Computed values

With RPBE, we obtain for ordinary Hf–O bond in the vicinity of the interface of amorphous HfO₂ on amorphous SiO₂ (2.1 Å into the amorphous HfO2 from interface 1, total charge 0, reaction: Hf-O + H2 → Hf-H + H-O) (remark: one path at one site in one model; not checked against measurements) an energy of the initial state relative to the neutral site alone and H2 in the gas of 0.73 eV, an energy of the transition state relative to the neutral site alone and H2 in the gas of 2.57 eV and an energy of the final state relative to the neutral site alone and H2 in the gas of 2.28 eV.
With r²SCAN+rVV10, we obtain for O vacancy near the amorphous HfO₂/amorphous InGaZn₄O₇ interface (0.2 Å into the amorphous HfO2 from interface 1, total charge 0, reaction: the O vacancy + H2 → 2 H on its cations) (remark: one path at one site in one model; not checked against measurements) an energy of the initial state relative to the neutral site alone and H2 in the gas of 0.37 eV and an energy of the final state relative to the neutral site alone and H2 in the gas of -1.12 eV.
Calculations on ordinary Al–O bond in the vicinity of the interface of amorphous Al₂O₃ on amorphous InGaZnO₄ (0.3 Å into the amorphous InGaZnO4 from interface 1, total charge 0, reaction: among the atoms of Al-O + H2, a step that breaks In-O, Zn-O, Zn-O and H-H and forms Zn-O, Zn-H, Zn-O and O-H) with r²SCAN (remark: one path at one site in one model; not checked against measurements) yield an energy of the initial state relative to the neutral site alone and H2 in the gas of 0.35 eV and an energy of the final state relative to the neutral site alone and H2 in the gas of 1.23 eV.
Calculations on an O vacancy near the interface of Al2O3 on GaN(0001) (2.7 Å into the amorphous Al2O3 from interface 1, the Ga face, (0001), of GaN against Al2O3, total charge 0, reaction: the O vacancy + H2 → 2 H on its cations) with RPBE (remark: one path at one site in one model; the reactants have a lower arrangement; not checked against measurements) yield an energy of the initial state relative to the neutral site alone and H2 in the gas of 1.72 eV.
With RPBE, we obtain for a regular Si-O bond near the interface of SiO2 on the polar faces of 4H-SiC (1.7 Å into the amorphous SiO2 from interface 1, the Si face, (0001), of 4H-SiC against SiO2, total charge 0, reaction: Si-O + H2 → Si-H + H-O) (remark: one path at one site in one model; not checked against measurements) an energy of the initial state relative to the neutral site alone and H2 in the gas of 1.11 eV, an energy of the transition state relative to the neutral site alone and H2 in the gas of 3.81 eV and an energy of the final state relative to the neutral site alone and H2 in the gas of 2.78 eV.
With RPBE, we obtain for an O vacancy near the interface of GeO2 on Ge(001) (2.1 Å into the amorphous GeO2 from interface 1, total charge 0, reaction: Ge-Ge + H2 → Ge-H + H-Ge) (remark: one path at one site in one model; may include a change elsewhere in the stack; not checked against measurements) an energy of the initial state relative to the neutral site alone and H2 in the gas of 0.52 eV, an energy of the transition state relative to the neutral site alone and H2 in the gas of 2.96 eV and an energy of the final state relative to the neutral site alone and H2 in the gas of 1.04 eV.
Calculations on V_O near the interface of SiO₂ on Si₀.₇₅Ge₀.₂₅(001), Si₀.₇₅Ge₀.₂₅ lattice-matched in plane to Si (0.9 Å into the Si0.75Ge0.25 from interface 1, total charge 0, reaction: Si-Si + H2 → Si-H + H-Si) with RPBE (remark: one path at one site in one model; the reactants have a lower arrangement; not checked against measurements) yield an energy of the initial state relative to the neutral site alone and H2 in the gas of 0.48 eV.
With r²SCAN+rVV10, we obtain for a regular Si-O bond near the interface of nitrided SiO2 on Si(001) (0.9 Å into the amorphous SiO2 from interface 1, total charge 0, reaction: among the atoms of Si-O + H2, a step that breaks H-H and forms Si-H and O-H) (remark: one path at one site in one model; not checked against measurements) an energy of the initial state relative to the neutral site alone and H2 in the gas of -0.10 eV and an energy of the final state relative to the neutral site alone and H2 in the gas of 2.22 eV.
With r²SCAN+rVV10, we obtain for an O vacancy near the interface of HfO2/SiO2 on Si0.75Ge0.25(001) strained to Si (2.6 Å into the amorphous SiO2 from interface 1, the upper (001) face of Si0.75Ge0.25 against SiO2, total charge 0, reaction: among the atoms of Si-Si + H2, a step that breaks H-H and forms Hf-O, Si-H and Si-H) (remark: one path at one site in one model; the reactants have a lower arrangement; not checked against measurements) an energy of the initial state relative to the neutral site alone and H2 in the gas of 0.13 eV.
With RPBE, we obtain for oxygen vacancy near the Si₄O₅N₂/Si(001) interface (0.8 Å into the amorphous Si4O5N2 from interface 1, total charge 0, reaction: among the atoms of Si-Si + H2, a step that breaks H-H and forms Si-H and Si-H) (remark: one path at one site in one model; not checked against measurements) an energy of the initial state relative to the neutral site alone and H2 in the gas of 0.76 eV and an energy of the final state relative to the neutral site alone and H2 in the gas of -1.10 eV.
With RPBE, we obtain for an O vacancy near the interface of orthorhombic Hf0.5Zr0.5O2(100) on amorphous SiO2 (1.8 Å into the amorphous SiO2 from interface 1, total charge 0, reaction: Si-Si + H2 → Si-H + H-Si) (remark: one path at one site in one model; not checked against measurements) an energy of the initial state relative to the neutral site alone and H2 in the gas of 0.51 eV and an energy of the transition state relative to the neutral site alone and H2 in the gas of 2.96 eV.
With HISS, we obtain for ordinary Hf–O bond in the vicinity of the interface of amorphous HfO₂ on amorphous In₃GaZn₂O₈ (0.8 Å into the amorphous HfO2 from interface 1, total charge 0, reaction: Hf-O + H2 → Hf-H + H-O) (remark: one path at one site in one model; not checked against measurements) an energy of the initial state relative to the neutral site alone and H2 in the gas of 1.04 eV, an energy of the transition state relative to the neutral site alone and H2 in the gas of 1.63 eV and an energy of the final state relative to the neutral site alone and H2 in the gas of 1.13 eV.
With HISS, we obtain for a regular In-O bond near the interface of amorphous HfO2 on amorphous In2O3 (1.1 Å into the amorphous In2O3 from interface 2, total charge 0, reaction: In-O + H2 → In-H + H-O) (remark: one path at one site in one model; an end point may not be fully relaxed; not checked against measurements) an energy of the initial state relative to the neutral site alone and H2 in the gas of 0.80 eV, an energy of the transition state relative to the neutral site alone and H2 in the gas of 1.02 eV and an energy of the final state relative to the neutral site alone and H2 in the gas of 0.29 eV.
Calculations on a regular Al-O bond near the interface of amorphous Al2O3 on bixbyite In2O3(001) (2.0 Å into the amorphous Al2O3 from interface 2, total charge 0, reaction: Al-O + H2 → Al-H + H-O) with r²SCAN+rVV10 (remark: one path at one site in one model; may include a change elsewhere in the stack; an end point may not be fully relaxed; the path dips below its start; not checked against measurements) yield an energy of the initial state relative to the neutral site alone and H2 in the gas of 2.02 eV.
Calculations on O vacancy near the amorphous Al₂O₃/amorphous In₃GaZn₂O₈ interface (2.6 Å into the amorphous In3GaZn2O8 from interface 1, total charge 0, reaction: the O vacancy + H2 → 2 H on its cations) with r²SCAN+rVV10 (remark: one path at one site in one model; the reactants have a lower arrangement; not checked against measurements) yield an energy of the initial state relative to the neutral site alone and H2 in the gas of 1.15 eV.
With HISS, we obtain for a regular Al-O bond near the interface of amorphous Al2O3 on amorphous SiO2 (0.6 Å into the amorphous Al2O3 from interface 1, total charge 0, reaction: Al-O + H2 → Al-H + H-O) (remark: one path at one site in one model; not checked against measurements) an energy of the initial state relative to the neutral site alone and H2 in the gas of 0.21 eV, an energy of the transition state relative to the neutral site alone and H2 in the gas of 2.20 eV and an energy of the final state relative to the neutral site alone and H2 in the gas of 1.44 eV.
Calculations on ordinary Ga–O bond in the vicinity of the interface of amorphous Al₂O₃ on amorphous InGaZn₄O₇ (0.3 Å into the amorphous InGaZn4O7 from interface 1, total charge 0, reaction: Ga-O + H2 → Ga-H + H-O) with RPBE (remark: one path at one site in one model; an end point may not be fully relaxed; not checked against measurements) yield an energy of the initial state relative to the neutral site alone and H2 in the gas of 1.59 eV and an energy of the transition state relative to the neutral site alone and H2 in the gas of 2.41 eV.
With RPBE, we obtain for O vacancy near the amorphous HfO₂/amorphous Al₂O₃ interface (5.0 Å into the amorphous Al2O3 from interface 1, total charge 0, reaction: the O vacancy + H2 → 2 H on its cations) (remark: one path at one site in one model; may include a change elsewhere in the stack; not checked against measurements) an energy of the initial state relative to the neutral site alone and H2 in the gas of 3.40 eV, an energy of the transition state relative to the neutral site alone and H2 in the gas of 4.19 eV and an energy of the final state relative to the neutral site alone and H2 in the gas of 0.41 eV.
Calculations on O vacancy near the amorphous ZrO₂/amorphous SiO₂ interface (5.4 Å into the amorphous SiO2 from interface 1, total charge 0, reaction: Si-Si + H2 → Si-H + H-Si) with RPBE (remark: one path at one site in one model; may include a change elsewhere in the stack; not checked against measurements) yield an energy of the initial state relative to the neutral site alone and H2 in the gas of 0.83 eV, an energy of the transition state relative to the neutral site alone and H2 in the gas of 3.06 eV and an energy of the final state relative to the neutral site alone and H2 in the gas of 1.16 eV.
Calculations on O vacancy near the amorphous HfO₂/amorphous InGaZnO₄ interface (2.0 Å into the amorphous InGaZnO4 from interface 2, total charge 0, reaction: the O vacancy + H2 → 2 H on its cations) with HISS (remark: one path at one site in one model; not checked against measurements) yield an energy of the initial state relative to the neutral site alone and H2 in the gas of 0.64 eV, an energy of the transition state relative to the neutral site alone and H2 in the gas of 1.63 eV and an energy of the final state relative to the neutral site alone and H2 in the gas of 0.34 eV.
With HSE, we obtain for an O vacancy near the interface of amorphous SiO2 on amorphous InGaZnO4 (model 2) (2.3 Å into the amorphous InGaZnO4 from interface 1, total charge 0, reaction: the O vacancy + H2 → 2 H on its cations) (remark: one path at one site in one model; not checked against measurements) an energy of the initial state relative to the neutral site alone and H2 in the gas of 0.44 eV, an energy of the transition state relative to the neutral site alone and H2 in the gas of 1.39 eV and an energy of the final state relative to the neutral site alone and H2 in the gas of -0.31 eV.
With HISS, we obtain for an O vacancy near the interface of a HfO₂ and SiO₂ bilayer on Si(001), HfO₂ outermost (0.3 Å into the Si from interface 1, the upper (001) face of Si against SiO2, total charge 0, reaction: Si-Si + H2 → Si-H + H-Si) (remark: one path at one site in one model; not checked against measurements) an energy of the initial state relative to the neutral site alone and H2 in the gas of -0.24 eV, an energy of the transition state relative to the neutral site alone and H2 in the gas of 2.30 eV and an energy of the final state relative to the neutral site alone and H2 in the gas of 0.54 eV.
Calculations on O vacancy near the amorphous HfO₂/amorphous InGa₃Zn₂O₈ interface (1.0 Å into the amorphous HfO2 from interface 1, total charge 0, reaction: the O vacancy + H2 → 2 H on its cations) with RPBE (remark: one path at one site in one model; the H2 is bound to the site; the reactants have a lower arrangement; not checked against measurements) yield an energy of the initial state relative to the neutral site alone and H2 in the gas of 0.49 eV.
Calculations on an O vacancy near the interface of SiO2 on the polar faces of GaN (0.7 Å into the amorphous SiO2 from interface 1, the Ga face, (0001), of GaN against SiO2, total charge 0, reaction: the O vacancy + H2 → 2 H on its cations) with HSE (remark: one path at one site in one model; not checked against measurements) yield an energy of the initial state relative to the neutral site alone and H2 in the gas of 0.04 eV, an energy of the transition state relative to the neutral site alone and H2 in the gas of 0.43 eV and an energy of the final state relative to the neutral site alone and H2 in the gas of -1.28 eV.
With r²SCAN+rVV10, we obtain for an S vacancy in the near-interface region of amorphous SiO₂ on a single MoS₂ layer (1.5 Å into the monolayer MoS2 from interface 1, total charge 0, reaction: the S vacancy + H2 → 2 H on its cations) (remark: one path at one site in one model; not checked against measurements) an energy of the initial state relative to the neutral site alone and H2 in the gas of -0.10 eV and an energy of the final state relative to the neutral site alone and H2 in the gas of -0.27 eV.
Calculations on ordinary Zn–O bond in the vicinity of the interface of amorphous Al₂O₃ on amorphous InGa₃Zn₂O₈ (1.6 Å into the amorphous InGa3Zn2O8 from interface 1, total charge 0, reaction: Zn-O + H2 → Zn-H + H-O) with r²SCAN+rVV10 (remark: one path at one site in one model; not checked against measurements) yield an energy of the initial state relative to the neutral site alone and H2 in the gas of 0.72 eV, an energy of the transition state relative to the neutral site alone and H2 in the gas of 1.18 eV and an energy of the final state relative to the neutral site alone and H2 in the gas of 0.95 eV.
With RPBE, we obtain for oxygen vacancy near the Al₂O₃/Ge(001) interface (0.4 Å into the amorphous Al2O3 from interface 1, the upper (001) face of Ge against Al2O3, total charge 0, reaction: among the atoms of the O vacancy + H2, a step that breaks Ge-H, Ge-H and Al-O and forms Ge-H, Ge-H, Ge-O, O-Al, Al-O and Al-H) (remark: one path at one site in one model; not checked against measurements) an energy of the initial state relative to the neutral site alone and H2 in the gas of 1.16 eV and an energy of the final state relative to the neutral site alone and H2 in the gas of 1.31 eV.
Calculations on an O vacancy near the interface of SiO2 on the polar faces of Al0.25Ga0.75N (1.0 Å into the amorphous SiO2 from interface 1, the metal face, (0001), of Al0.25Ga0.75N against SiO2, total charge 0, reaction: the O vacancy + H2 → 2 H on its cations) with r²SCAN+rVV10 (remark: one path at one site in one model; the reactants have a lower arrangement; not checked against measurements) yield an energy of the initial state relative to the neutral site alone and H2 in the gas of 0.46 eV.